DFT results

Within HSE06 on r²SCAN geometries, an O atom (bonded to 2 In and 1 Ga; 3.16 Å from the defect) at an O vacancy (charge 0; the missing O was bonded to 1 In, 1 Ga and 1 Zn; nearest metals Ga at 1.5 Å, In at 1.9 Å, Zn at 2.2 Å, Ga at 3.3 Å and Ga at 3.4 Å) in a-InGaZnO4 (low density, 4.75 g/cc) (remark: such values missed their lab check; a learned potential made the glass; the sign means little, as η is near 1) is found to have a NQCC C_Q for ¹⁷O of 3.03 MHz.

A C atom (in C6H15O3Ti; bonded to H, O and 2 C; one of 2 alike) of the adsorbed product of the step O-Ti(OiPr)3* + H2O → O-Ti(OH)(OiPr)2* + iPrOH (earlier: Ti(OiPr)4 binds at O-H and loses OiPr as iPrOH) on hydroxylated anatase TiO2(001) surface (4.7 terminal OH/nm²) (coverage 0.78 per nm²) was studied in PBEsol ΔSCF on r²SCAN+rVV10 geometries (remark: its lab check passed, but had no case like this; the real surface's full reconstruction is left out; the product may have lower forms), where its C 1s BE (vs. E_vac of the adsorbate-free surface, one-point calibration to experiment) equals 291.51 eV.

layered hexagonal GaN alloyed with Mg and Ti (8.33% and 8.33% of the cation sublattice, respectively), flat layers imposed (stress-free, one quasi-random Ga40Mg4Ti4N48 cell) was studied in PBEsol (remark: the same calculation in HSE06 missed its lab check), where its calculated energy band gap (counting any defect levels) equals 1.51 eV.

polar Pca2₁ HfO2 containing Ni on 6.25% of cation sites together with compensating O-site vacancies on 3.12% of O sites (stress-free, one quasi-random Hf30Ni2O62 cell, uniform polarization reversal with the polar and spacer layers swapping roles) was studied in PBEsol (remark: the same calculation in r2SCAN+rVV10 missed its lab check; another path to the same state is lower; real films switch at far lower fields), where its intrinsic coercive field for forward switching, from the steepest slope of the energy path equals 17.9 MV/cm and its Ec (intrinsic, max. path slope, backward) equals 16.0 MV/cm.